Computed values

HSE06 gives Rb2Na2Pb4SbAs3 [Cm] (+2% biaxial strain in the (001) plane, other dimensions held) a theoretical E_g^dir of 0.897 eV, a m_h* (harmonic average over directions) of 0.396 m0, a strain energy per atom of 4.038 meV/atom and a half-trace of the in-plane stress tensor (compression negative) of 0.911 GPa. HSE06+D3 predicts that silver cyanide [R3m, no. 160] (+1% biaxial strain in the (11-20) plane) has a theoretical E_g^dir of 5.304 eV, a m_h* (harmonic average over directions) of 1.561 m0, a strain energy per atom of 1.995 meV/atom and a half-trace of the in-plane stress tensor (compression negative) of 1.694 GPa. HSE06 gives MgSn2S2Se [I4mm, no. 107] a theoretical E_g^dir of 0.713 eV. HSE06 gives SrMg2Sb2O8 [R-3, no. 148] (+1.5% biaxial strain in the (0001) plane) a theoretical E_g^dir of 3.761 eV, a m_h* (harmonic average over directions) of 2.812 m0, a strain energy per atom of 3.224 meV/atom and a half-trace of the in-plane stress tensor (compression negative) of 2.600 GPa. HSE06+D3 gives C52H32N6 [P-1, no. 2] a theoretical E_g^dir of 2.397 eV. HSE06 gives Sr2NaO2I [R-3m, no. 166] (on the lattice of Sr2AgO2I) a theoretical E_g^dir of 2.711 eV. HSEsol predicts that Y3InS6 [Cmc2_1, no. 36] has a theoretical E_g^dir of 3.133 eV. HSEsol gives ordered Bi2S0.5Te2.5 [Cm, no. 8] (+2.25% shear strain between [010] and [001]) a theoretical E_g^dir of 0.796 eV. PBE0 predicts that Cd2Zn3S3Se2 [R3m, no. 160] (+1.6% uniaxial strain along [0001]) has a theoretical E_g^dir of 2.874 eV. AM05 predicts that Sc2GeO5 [C2/c, no. 15] (-1% uniaxial strain along [010]) has a theoretical E_g^dir of 4.378 eV. r2SCANh gives NaLi3Au4Br8 [R-3m] (+1.2% biaxial strain in the (0001) plane) a theoretical E_g^dir of 3.934 eV. BLYP+D3(BJ) predicts that Mg2SnSiN4 [I-42m] (+1% uniaxial strain along [001], other dimensions held) has a theoretical E_g^dir of 2.077 eV.